ωB97M-V//r²SCAN+rVV10 run on fluorinated α-Al2O3(0001), with 10.2 F per nm², reaction Al* + 3 F* + 3 SiBr4(g) → Al vacancy + AlBr3(g) + 3 SiFBr3(g) at a top Al atom (originally bonded to 3 F and 3 O), in a rebuilt form of the surface, 1.37 nm² cell (remark: r2SCAN+rVV10 missed its lab check on which materials etch; the starting site has a lower form; the surface has many rebuilt forms, and lower ones may exist) finished: overall reaction energy per atom removed = 3.63 eV